Computed values

Within r2SCAN+U+rVV10, triclinic MnF6 (P-1) is found to have a volume of 11.9 Å³ per atom.